K₂FrH₃(11-20) surface [P-3m1], 8.3 Å film by HSE06 → distance between the film's outermost nuclei 7.024 Å, shortest distance between two atoms 2.677 Å
Co3Al2B2 [Cmmm], (100) surface, 4.4 Å film by PBEsol (remark: doubtful: the cell's symmetry or starting geometry may have kept it from a lower structure) → distance between the film's outermost nuclei 3.009 Å
H2V2O5 [C2/m], (100) surface, 11.9 Å film by r2SCAN → distance between the film's outermost nuclei 10.49 Å, shortest distance between two atoms 0.997 Å
RuCa₂H₆(111) surface [Fm-3m], 12.3 Å film by HSE06 → distance between the film's outermost nuclei 10.29 Å, shortest distance between two atoms 1.703 Å
Nb₂Ti₅(001) surface [C2/c], 10.7 Å film by r2SCAN (remark: doubtful: the cells may differ in a second way, such as a distortion that only some of them made, so their differences needn't come from the stated change) → distance between the film's outermost nuclei 10.12 Å
LaOH(110) surface [F-43m], 6.0 Å film by HSE06 → distance between the film's outermost nuclei 4.553 Å, shortest distance between two atoms 2.308 Å
Au₂Pt(10-10) surface [P-3m1], 12.2 Å film by r2SCAN (remark: doubtful) → distance between the film's outermost nuclei 11.30 Å
PtPdSi [Amm2], (010) surface, 9.3 Å film by r2SCAN (remark: doubtful: the cells may differ in a second way, such as a distortion that only some of them made, so their differences needn't come from the stated change) → distance between the film's outermost nuclei 8.155 Å
rock-salt sodium chloride(001) surface [Fm-3m], 5.6 Å film by r2SCAN → distance between the film's outermost nuclei 2.913 Å
FeCr₂(001) surface [Fmmm], 11.9 Å film by r2SCAN → distance between the film's outermost nuclei 10.05 Å
AlAg₂BaSe₄(100) surface [I222], 10.4 Å film by r2SCAN (remark: doubtful: a label or description may not fit the structure that was computed) → distance between the film's outermost nuclei 9.862 Å
Cu5Al2Si [I4/mmm], (100) surface, 7.5 Å film by r2SCAN (remark: doubtful: the cells may differ in a second way, such as a distortion that only some of them made, so their differences needn't come from the stated change) → distance between the film's outermost nuclei 5.874 Å, shortest distance between two atoms 2.307 Å
TiAlSiN(11-20) surface [P6₃mc], 7.1 Å film by r2SCAN (remark: doubtful: a label or description may not fit the structure that was computed) → distance between the film's outermost nuclei 6.384 Å
GaBaGeH(11-20) surface [P3m1], 8.6 Å film by HSE06 → distance between the film's outermost nuclei 8.833 Å, shortest distance between two atoms 1.632 Å
V2Ti2O7 [P-1], (010) surface, 15.0 Å film by HSE06 → distance between the film's outermost nuclei 14.39 Å
CsGaH4 [Pnma], (100) surface, 9.9 Å film by HSE06 (remark: doubtful: two programs disagree under PBEsol) → distance between the film's outermost nuclei 10.16 Å, shortest distance between two atoms 1.588 Å